Crystal	Space group	Case	Method	Remark	Result
4H-SiC	P6₃mc	Rh at an interstitial site (Rhᵢ), 4H polytype, charge +1, spin 1, about C3v symmetry, nucleus: Si with 4 C at 1.88 to 1.89 Å, 3.78 Å from the atom with the most spin, mean of 3 alike	PBEsol on HSE06 geometries	the ground state is unsure	net spin on the atom (in its Voronoi cell) 0.022 electrons
gas-phase protolysis Cu(iPr-amd) + H2O2 → Cu(OOH) + HiPr-amd	-	HiPr-amd: N,N'-diisopropylacetamidine, iPr-amd: N,N'-diisopropylacetamidinate	collision-limit rate theory on PBE0-D3(BJ)//ωB97X-D3(BJ)	the same calculation in ωB97M-V missed its lab check on rates; no saddle was found, and the real rate may be far lower; the pair may be trapped as a complex	log10 of an upper bound on the rate constant in cm³ molecule⁻¹ s⁻¹ (100 °C, high-pressure limit) -14.5; log10 of an upper bound on the rate constant in cm³ molecule⁻¹ s⁻¹ (200 °C, high-pressure limit) -13.1; log10 of an upper bound on the rate constant in cm³ molecule⁻¹ s⁻¹ (300 °C, high-pressure limit) -12.1; log10 of an upper bound on the rate constant in cm³ molecule⁻¹ s⁻¹ (400 °C, high-pressure limit) -11.4
TiN	Fm3̄m	ordered alloy with Cu substituting for 1 of 8 Ti atoms, neutral Ti7CuN8 cell of symmetry R3m	PBEsol	-	mean lattice constant a (of the host's cell) 4.214 Å; mean cell angle α (of the host's cell) 90.07 degrees; mean cell angle β (of the host's cell) 90.07 degrees; mean cell angle γ (of the host's cell) 89.93 degrees
F-43m phase of InAs with Sn-for-As substitution at 6.25% of the As positions (doping level 1.1×10²¹ cm⁻³)	-	periodic array of neutral dopants, at the undoped r2SCAN+rVV10 lattice, no spin-orbit coupling	r2SCAN	not checked against measurements	Fermi level below the valence band edge (undoped host with as many holes in jellium) 0.280 eV